{"formula": "MnCo₇", "sg": "P4/mmm", "xc": "PBEsol", "density of states within about 0.2 eV of the Fermi energy [states/eV per atom]": 1.464, "spin polarization around the Fermi energy [%]": -21.53, "largest atomic spin magnetic moment [μ_B]": 1.646}
{"formula": "YGa3", "sg": "Pm-3m", "xc": "PBEsol", "density of states within about 0.2 eV of the Fermi energy [states/eV per atom]": 0.397}
{"formula": "Ge7C", "sg": "P-43m", "case": "+3% biaxial strain in the (001) plane, other dimensions held", "xc": "PBEsol", "density of states within about 0.2 eV of the Fermi energy [states/eV per atom]": 0.121, "⟨σ∥⟩ (tension positive) [GPa]": 4.913}
{"formula": "B3N2As", "sg": "P3m1", "xc": "r2SCAN", "density of states within about 0.2 eV of the Fermi energy [states/eV per atom]": 0.073}
{"formula": "Ti2VSe3Te3", "sg": "P3m1", "xc": "rSCAN", "density of states within about 0.2 eV of the Fermi energy [states/eV per atom]": 0.474, "spin polarization around the Fermi energy [%]": 36.12, "largest atomic spin magnetic moment [μ_B]": 1.416}
{"formula": "TiNbO4", "sg": "Cmmm", "xc": "PBE", "density of states within about 0.2 eV of the Fermi energy [states/eV per atom]": 0.596}
{"formula": "Nb2Ru3Co3", "sg": "P-4m2", "xc": "PBEsol", "density of states within about 0.2 eV of the Fermi energy [states/eV per atom]": 1.081}
{"formula": "CaNS3", "sg": "R-3", "xc": "r2SCAN", "density of states within about 0.2 eV of the Fermi energy [states/eV per atom]": 0.139}
{"formula": "InGaPSb", "sg": "R3m", "case": "-0.8% [0001] uniaxial strain", "xc": "PBE+D3(BJ)", "density of states within about 0.2 eV of the Fermi energy [states/eV per atom]": 0.149, "strain energy [meV atom⁻¹]": 0.418, "σ (uniaxial, tension positive) [GPa]": -0.693}
{"formula": "MnCo₂Au", "sg": "Pmm2", "xc": "r2SCAN", "density of states within about 0.2 eV of the Fermi energy [states/eV per atom]": 0.831, "⟨vF⟩ [10⁵ m/s]": 2.645, "spin polarization around the Fermi energy [%]": -63.67, "largest atomic spin magnetic moment [μ_B]": 3.746}
{"formula": "InAlNSb", "sg": "P3m1", "xc": "PBEsol", "density of states within about 0.2 eV of the Fermi energy [states/eV per atom]": 0.225}
{"formula": "gamma′-Fe₄C", "xc": "LDA (VWN)", "density of states within about 0.2 eV of the Fermi energy [states/eV per atom]": 1.052, "spin polarization around the Fermi energy [%]": -71.81, "largest atomic spin magnetic moment [μ_B]": 2.923}
{"formula": "vanadium(III) oxide (V₂O₃)", "sg": "R3̄m", "case": "2 GPa", "xc": "PBEsol", "density of states within about 0.2 eV of the Fermi energy [states/eV per atom]": 0.383}
{"formula": "Au₃Ag₃Ga₂", "sg": "P6̄m2", "xc": "PBE+D3", "density of states within about 0.2 eV of the Fermi energy [states/eV per atom]": 0.349}
{"formula": "HfZrTi2N4", "sg": "Pmmm", "case": "+0.8% biaxial strain in the (010) plane", "xc": "PBEsol", "density of states within about 0.2 eV of the Fermi energy [states/eV per atom]": 0.403, "strain energy [meV atom⁻¹]": 2.623, "⟨σ∥⟩ (tension positive) [GPa]": 4.885}
{"formula": "AlBAs₂", "sg": "P3̄m1", "xc": "PBE+D3(BJ)", "density of states within about 0.2 eV of the Fermi energy [states/eV per atom]": 0.338}
{"formula": "ordered Sn₂.₅Ge₀.₅C₂", "sg": "P3m1", "xc": "TPSS", "density of states within about 0.2 eV of the Fermi energy [states/eV per atom]": 0.344}
{"formula": "MoReTe₄", "sg": "P6̄m2", "xc": "LDA", "density of states within about 0.2 eV of the Fermi energy [states/eV per atom]": 0.678, "largest atomic spin magnetic moment [μ_B]": 0.001, "spin polarization around the Fermi energy [%]": 14.42}
{"formula": "HfZr₂Ti₂N₅", "sg": "R3̄m", "case": "+1% [0001] uniaxial strain", "xc": "PBEsol", "density of states within about 0.2 eV of the Fermi energy [states/eV per atom]": 0.357, "strain energy [meV atom⁻¹]": 1.104, "σ (uniaxial, tension positive) [GPa]": 3.554}
{"formula": "Cs2InPBr6", "sg": "P4/mmm", "xc": "PBEsol", "remark": "doubtful", "density of states within about 0.2 eV of the Fermi energy [states/eV per atom]": 0.136}
{"formula": "V₄Zn₅", "sg": "I4/mmm", "xc": "LDA", "density of states within about 0.2 eV of the Fermi energy [states/eV per atom]": 0.656}
{"formula": "ordered W₀.₈Mo₀.₂N", "sg": "Cm", "case": "8 GPa", "xc": "LDA (VWN)", "density of states within about 0.2 eV of the Fermi energy [states/eV per atom]": 0.517}
{"formula": "TiTaO4", "sg": "P-4m2", "case": "at 2.5 GPa", "xc": "PBEsol", "density of states within about 0.2 eV of the Fermi energy [states/eV per atom]": 0.737, "spin polarization around the Fermi energy [%]": 81.14, "largest atomic spin magnetic moment [μ_B]": 0.663}
{"formula": "LaRu₃Si₂", "sg": "P6/mmm", "case": "-1.2% biaxial strain parallel to (0001)", "xc": "LDA", "density of states within about 0.2 eV of the Fermi energy [states/eV per atom]": 0.906}